DFT-r2SCAN gives orthorhombic Ba2CdAsP [Ima2] an energy of mixing ΔE_mix (reference states: Ba2CdAs2 and Ba2CdP2, both in space group Ibam) of 1.935 meV/atom.